the N adsorbate on a Si-terminated tetragonal WSi2(112) slab (the most weakly bound atom of an adsorbed layer of 4.8 N atoms/nm² (4 per cell), with the others left on the surface, most stable site) was studied in rev-vdW-DF2, where its N z-coordinate relative to the top atoms of the clean slab (positive towards vacuum) equals 0.31 Å, its nearest N–Si separation equals 1.69 Å, its nearest N–W separation equals 2.14 Å, its d(N–N) to the nearest other atom of the adlayer equals 2.43 Å and its q_Bader(N) equals -1.89 e.